MoSi4C5 (space group P3m1), +3% uniaxial strain along [0001], other dimensions held; DFT (PBEsol); mean distance to the closest neighbouring atom: 1.912 angstrom; shortest bond length from Mo to its first coordination sphere: 2.027 angstrom; distance from Mo to its farthest first-shell neighbor: 2.151 angstrom